DFT results

Bi3SbSe3Te3 in No. 160 was studied in PET-MAD-S 1.6+D3(BJ) (machine-learned potential), where its elastic constant C44 equals 20.35 GPa and its Poisson's ratio (Hill average) equals 0.274.
AlBP2 in Pmn21 (+1.5% uniaxial strain along [100]) was studied in GGA-PBEsol (remark: without LO-TO splitting), where its top optical phonon equals 682 cm-1.
Within HSE, Zn2AgCuTi8 in No. 139 is found to have a theoretical band gap of 0.00 eV.
ZnNi3C in No. 221 (+0.8% biaxial strain in the (001) plane) was studied in HSE, where its volume equals 10.5 Å³/atom.